Simulation summary

Y2CuIn8 (P4/mmm) was studied in r²SCAN, where its bulk modulus equals 62 GPa. Ba2YF7 (C2/c) was studied in r²SCAN, where its electron density of states mass equals 0.79 m_e, its effective density of conduction states at 300 K equals 1.8e+19 per cm³, its distance to the next conduction band equals 0.38 eV, its hole mass equals 8.8 m_e, its hole density of states mass equals 14 m_e and its effective density of valence states at 300 K equals 1.3e+21 per cm³. sodium hexafluoroniobate (NaNbF6) (R-3) was studied in r²SCAN, where its energy above hull equals 0.0 meV/atom, its cohesive energy equals 4.96 eV/atom and its density equals 2.75 g/cm³. Cs3TbDy2Se6 (C2/m) was studied in HSE (remark: 4f levels left out), where its theoretical band gap equals 2.56 eV. Within r²SCAN, Ag4TeSe (Amm2) is found to have a wavelength (dip in reflectance) of 560 nm and a reflectance (dip in reflectance) of 31 %. Within r²SCAN, Mg2PdPt (I4/mmm) is found to have a shear modulus of 49.2 GPa, a Young's modulus of 130 GPa, a Poisson ratio of 0.32, a density of 9.35 g/cm³, a hydrostatic bulk modulus of 120 GPa and a universal anisotropy index of 2.0. Within r2SCAN+U, Mn2SnF8 (C2/m) is found to have a Curie Weiss temperature of -20 K. Within r²SCAN, La2Pt4In5 (Fmmm) is found to have a shear modulus of 33.2 GPa, a Young's modulus of 90.1 GPa, a Poisson ratio of 0.36, a density of 10.8 g/cm³, a hydrostatic bulk modulus of 101 GPa and a universal anisotropy index of 0.67. NdNiSb2 (P4/nmm) was studied in r²SCAN, where its states at the Fermi level per eV per atom of its element (Nd 5d) equals 0.57, its states at the Fermi level per eV per atom of its element (Ni 3d) equals 0.82, its states at the Fermi level per eV per atom of its element (Sb 5s) equals 0.029 and its states at the Fermi level per eV per atom of its element (Sb 5p) equals 0.36. Within r²SCAN, Sr2Ir4ZnSb3 (P-4m2) is found to have a volume of 21.1 Å³/atom. Within r²SCAN, La3NiAl4 (Pmmn) is found to have an electrons per atom (filled shells, Al 3p) of 2.1 and a band centre from the Fermi level (filled shells, Al 3p) of -2.26 eV. HfTiPd (P4/mmm) was studied in r²SCAN, where its interband ε2 (3 eV) equals 11 and its interband ε2 (5 eV) equals 9.9. Within r²SCAN, SrLa2Ga4 (Immm) is found to have a mean Bader charge (Sr) of 1.36 e, a mean Bader charge (La) of 1.28 e and a mean Bader charge (Ga) of -0.98 e. BaCaCdCl6 (P-31c) was studied in r2SCAN+rVV10, where its field gradient Vzz (Ba) equals -0.45 ×10²¹ V/m², its field gradient's asymmetry (Ba) equals 0.00, its quadrupole coupling size (Ba) equals 2.59 MHz, its highest NQR line (Ba) equals 1.29 MHz, its field gradient Vzz (Ca) equals 0.33 ×10²¹ V/m² and its field gradient's asymmetry (Ca) equals 0.00. C14H16N2O2S4 (P2_1/c) was studied in r2SCAN+rVV10, where its energy of formation equals -0.11 eV/atom. Within r²SCAN, Ba2ZnO3 (C2/c) is found to have a shear modulus of 36.7 GPa, a Young's modulus of 95.9 GPa, a Poisson ratio of 0.31, a density of 6.17 g/cm³, a hydrostatic bulk modulus of 80.9 GPa and a universal anisotropy index of 0.47.